Calculated properties

DFT (r2SCAN) predicts that LaHg6 [P4/mmm, No. 123] has a net magnetization of 0.00 Bohr magnetons per atom.
r²SCAN+rVV10 predicts that CsRbO2 [P-62m] has a net magnetization of 0.00 Bohr magnetons per atom.
r²SCAN+U+rVV10 gives ilmenite-type sodium manganese trichloride(01-12) a surface formation energy of 0.31 J m-2.
r²SCAN+rVV10 predicts that GST124(0001) [R-3m, No. 166] has a surface formation energy of 0.16 J m-2.
DFT (r2SCAN) predicts that TcRu2 [Cmcm] has a shear modulus μ of 200 GPa and an E of 501 GPa.
r²SCAN+rVV10 gives ordered Hg0.8Zn0.2Te [R3m, No. 160] a ΔHf of -0.22 eV atom⁻¹.
r²SCAN+rVV10 predicts that ordered InSb0.5As0.5 [P-4m2, No. 115] has a r2SCAN BTE mean free path Λ50 at 50% thermal conductivity accumulation at 300 K of 215.5 nm and a r2SCAN BTE 4ph share of heat-carrying phonon scattering at T = 300 K of 20.0 %.
DFT (r2SCAN) gives Au5CdAl2 [Immm, No. 71] a vF (rms) of 10.52 10⁵ m/s, an unscreened plasma frequency along a of 6.91 eV, a b-axis plasma frequency of 7.05 eV and a plasma energy along the c direction of 6.35 eV.